| crystal | system | method | remark | bottleneck energy of the easiest permeation path through the glass, relative to the permeant in vacuum [eV] | ETS − E_min for diffusion (TS: highest point of the easiest path through the glass, min: lowest-energy site) [eV] |
|---|---|---|---|---|---|
| SiO2 with an amorphous structure | one H2O molecule, one amorphous cell, at the diffusion path's bottleneck, nearest atom 2.48 Å from its center in the gas-free matrix, minimum penetrant–matrix distance H–O 1.86 Å | rev-vdW-DF2 on r2SCAN+rVV10 geometries | the same calculation in r2SCAN+rVV10 missed its lab check on average over such films; a learned potential made the glass; the gas only turns or shifts at the saddle; the barrier is only a lower bound for its path; one of the path's saddles is unconfirmed, so the barrier may be too low; the top is approximate, as no saddle converged | -0.12 | 0.26 |
| organosilicate glass (SiCOH) in porous form (methyl:Si = 2:3, cell formula Si27C18O45H54) | one Cl2 molecule, one amorphous cell, at the diffusion path's bottleneck, nearest atom 2.71 Å from its center in the gas-free matrix, minimum penetrant–matrix distance Cl–H 2.78 Å | rev-vdW-DF2 on r2SCAN+rVV10 geometries | not checked against measurements; the glass is a bond-switching model; for the intact gas, which may also react with the glass; what the saddle joins is unconfirmed; the barrier is only a lower bound for its path | -0.29 | 0.18 |